MgHg$_2$Te$_3$ [Cc], temperature: 300, doping: 20 by r²SCAN with spin-orbit coupling => peak thermoelectric power factor (PF) for electrons at 300 K with a constant relaxation time of 10 fs 0.9 μW/(cm K²), maximum n-type power factor along the best axis at 300 K (τ = 10 fs) 0.9 μW/(cm K²), p-type conductivity mass at 300 K and a doping level of 10²⁰ cm⁻³ 0.61 mₑ, maximum p-type power factor at 300 K (τ = 10 fs) 5.7 μW/(cm K²), maximum p-type power factor along the best axis at 300 K (τ = 10 fs) 5.8 μW/(cm K²)